formula & symmetry & case & theory & remark & result \\
\hline
Nb$_5$Pt$_4$Cu & P4/mmm & (110)-oriented surface, 5.9 Å thick & HSE06 hybrid DFT & doubtful: it includes the strain energy of another functional's geometry & surface energy per unit area 2.5 J/m² \\
kesterite-type copper zinc tin sulfide & - & titanium incorporated on the tin sublattice, 1 out of 5 & HSE06 hybrid DFT & - & theoretical maximum bandgap in the neighbourhood of the Fermi energy 1.759 eV; theoretical energy gap between occupied and unoccupied states 1.759 eV \\
ordered Si$_{0.5}$Ge$_{0.25}$Sn$_{0.25}$ & P$\bar{3}$m1 & bismuth incorporated on the germanium sublattice, 1 out of 8 & PET-OMat-S (machine-learned potential) & - & ΔE$_{sub}$ 1.0 eV \\
TiCo2Ni3Al4 & P4mm & Zn substituting for Al (site 2 of 4), 25% Zn & AM05 & - & DOS within ~0.4 eV of E$_F$ 0.651 states/eV per atom \\
Sb$_2$CrS$_6$ & P$\bar{1}$ & selenium incorporated on the sulfur sublattice (next to 1 Cr and 2 Sb), 1 out of 24 & rVV10 & - & unit-cell edge length a 3.673 Å; lattice parameter b 7.244 Å; cell parameter along the c axis 8.014 Å; mean distance between the dopant and its 3 nearest neighbours 2.675 Å; per-atom volume change ΔV/V$_0$ 0.584 % \\
CaRu$_2$BGe$_2$ & P4/mmm & - & r2SCAN meta-GGA & - & unit-cell edge length a 4.148 Å; cell parameter along the c axis 5.508 Å \\
Hf3Rh4In & R-3m & neutral Rh vacancy (8-fold site), 32-atom cell & HSE06 hybrid DFT & - & DOS within ~0.4 eV of E$_F$ 0.457 states/eV per atom \\
SrAuBi & P$\bar{6}$m2 & (11$\bar{2}$0)-oriented surface, 7.2 Å thick & DFT (PBEsol) & doubtful & electron work function 3.4 eV \\
NiSbO$_2$ & C222$_1$ & (001)-oriented surface, 9.8 Å thick & PBEsol+DMFT & - & largest lasting magnetic moment of any d shell in the paramagnetic regime 0.985 μ_B; maximum equal-time d-shell moment 1.134 μ_B \\
ZrSnS$_4$ & C2/m & neutral native tin interstitial, relative to the pure elements, supercell of 36 atoms & r2SCAN+D3(BJ)-ATM & - & defect formation enthalpy ΔH$_f$ 0.9 eV \\
MgHf2C & R3m & - & PET-MAD-S 1.6 (machine-learned potential) & - & lowest optical phonon frequency at Γ (imaginary shown as negative) 105.5 cm⁻¹ \\
Cs$_2$PdTeO$_6$ & P$\bar{3}$m1 & (11$\bar{2}$0)-oriented surface, 6.4 Å thick & HSE12s & - & electron affinity χ 3.0 eV \\
Ag$_3$Cu$_4$ & I4/mmm & (100)-oriented surface, 4.2 Å thick & DFT (PBEsol) & - & electron work function 4.3 eV \\
NiFe & I41/amd & (001) surface, 12.4 Å film & HSE06 hybrid DFT & doubtful: it includes the strain energy of another functional's geometry & surface energy per unit area 1.9 J/m² \\
SrPbSn2O6 & I-42m & - & WC & - & theoretical VBM–CBM gap 1.6 eV \\
Ti6CN & P-31c & neutral N-on-C antisite, 48-atom cell, from the pure elements & r2SCAN+rVV10 & - & defect formation enthalpy ΔH$_f$ -2.5 eV \\
IrPt8 & I4/mmm & (100) surface, 8.3 Å film & PET-OMat-S (machine-learned potential) & - & surface energy per unit area 1.9 J/m² \\
post-perovskite magnesium metagermanate & Cmcm & molybdenum incorporated on the germanium sublattice, 1 out of 6 & HSE06 hybrid DFT & doubtful: differences from other cells or methods may come from unequal k-meshes, smearings or other settings & highest spin magnetic moment among all atomic sites 1.222 μ_B \\
VMo$_7$ & P4/mmm & chromium incorporated on the molybdenum sublattice (site 2 of 4), 1 out of 28 & r2SCAN meta-GGA & - & DOS within ~0.4 eV of E$_F$ 0.533 states/eV per atom \\
TiCu$_8$ & I4/mmm & - & EAM (force field) & - & volume per atom 12 Å³/atom \\
B2 iron monosilicide & - & silver incorporated on the iron sublattice, dopant: Ag, 12.5% & HISS & doubtful & DOS within ~0.4 eV of E$_F$ 0.215 states/eV per atom \\
Cd4STe3 & Amm2 & Bi substituting for Te (site 2 of 2), 1 in 12 & r2SCAN meta-GGA & - & ΔE$_{sub}$ 2.2 eV \\
Ba$_2$ZnAl$_7$ & P$\bar{4}$m2 & potassium incorporated on the barium sublattice, 1 out of 8 & r2SCAN meta-GGA & - & DOS within ~0.4 eV of E$_F$ 0.298 states/eV per atom \\
CsLaCdTe$_3$ & Cmcm & bromine incorporated on the tellurium sublattice (4-fold site), 1 out of 18 & r2SCAN+D3(BJ) & - & theoretical maximum bandgap in the neighbourhood of the Fermi energy 2.122 eV; theoretical energy gap between occupied and unoccupied states 0.000 eV \\
selenium(IV) oxide (SeO$_2$) & P2$_1$2$_1$2$_1$ & antimony incorporated on the selenium sublattice, 1 out of 8 & DFT-LDA & - & net magnetic moment of the simulation cell (spin only) 1 μ_B; highest spin magnetic moment among all atomic sites 0.377 μ_B \\
ordered Sr$_{0.5}$Ca$_{0.5}$O$_2$ & C2/m & (010)-oriented surface, 4.7 Å thick & HSE06 hybrid DFT & - & theoretical VBM–CBM gap 3.7 eV \\
Ta$_3$In & P4/mmm & (110)-oriented surface, 7.2 Å thick & r2SCAN meta-GGA & - & average nearest-neighbor distance 2.811 Å; film thickness (nucleus to nucleus) 5.559 Å; shortest nearest-neighbor distance 2.740 Å \\
AgBiF$_4$ & I4$_1$md & - & HISS+SOC & - & theoretical VBM–CBM gap 4.5 eV \\
AgPdZnSi$_2$ & C2 & - & optB88-vdW & doubtful: it includes the strain energy of another functional's geometry & formation energy referenced to the C2/m phases of Pd$_2$ZnSi$_2$ and Ag$_2$ZnSi$_2$ 5.553 meV atom⁻¹ \\
InBi$_3$Te$_4$ & I4/mmm & - & SevenNet-l3i5 (machine-learned potential) & - & arithmetic mean of the Voigt and Reuss shear moduli 10.66 GPa; Young's modulus (Voigt–Reuss–Hill average) 29.42 GPa; second-order elastic constant C$_{11}$ 81.09 GPa; second-order elastic constant C$_{12}$ 24.58 GPa; second-order elastic constant C$_{13}$ 20.66 GPa; second-order elastic constant C$_{33}$ 75.16 GPa \\
Mn$_2$FeCoN$_4$ & I$\bar{4}$ & nickel incorporated on the manganese sublattice (site 1 of 2), 1 out of 8 & HISS & - & DOS within ~0.4 eV of E$_F$ 0.306 states/eV per atom \\
ScMn$_2$Al$_5$ & I4/mmm & (100)-oriented surface, 7.8 Å thick & DFT (PBEsol) & - & surface energy per unit area 1.9 J/m² \\